formula  space group  method  lowest optical phonon at the zone centre (negative if imaginary) [cm⁻¹]
BiSb3Se4Te2  Pm  PET-OMAD-S+D3(BJ) (machine-learned potential)  38.82